Calculated properties

an O vacancy with 2 N in place of 2 O beside it near the interface of amorphous SiO2 on amorphous InGaZnO4 (model 2), 6.6 Å into the amorphous InGaZnO4 from interface 1 by HSE06 (remark: one site in one model; a metastable level; this method missed its lab check) => trap energy ET − EV for the +1/0 transition, with respect to the a-InGaZnO4 valence band 1.17 eV